According to PBEsol, hexagonal NaBrCl2 (space group P63/mmc) has an electron effective mass of 0.65 m_e.
According to PBEsol+D3(BJ), HgAlAsSe (space group R3m) has an electron effective mass of 0.04 m_e.
According to rVV10, monoclinic NiSnSeS2 (space group C2/m) has an electron effective mass of 0.37 m_e.
According to rSCAN, tetragonal Li2BaSe2 (space group I4/mmm) (remark: doubtful) has an electron effective mass of 0.50 m_e.
At the r²SCAN level, monoclinic Ag2CdGeTe2Se2 (space group C2) (remark: doubtful: the gap is so narrow that the bands may be inverted) shows an electron effective mass of 0.05 m_e.
At the PBEsol level, tetragonal LiTl4F5 (space group I4/m) shows an electron effective mass of 0.35 m_e.
According to r²SCAN, cubic ordered Zn0.5Cd0.5Ga2O4 (space group F-43m) has an electron effective mass of 0.24 m_e.
According to HLE17, tetragonal Sr2HgO3 (space group I4/mmm) has an electron effective mass of 0.40 m_e.